DFT results

m-HfO2, Hf-site Cu (Cu_Hf), net spin 1 μB at charge 0 and 2 μB at charge -1, in a metastable form at charge -1; HSE06 hybrid DFT (remark: the same atoms are lower as another defect); mass-weighted displacement ΔQ between the charge states (0/-1): 2.24 amu^½ Å; largest displacement of an atom between the charge states (0/-1): 0.16 Å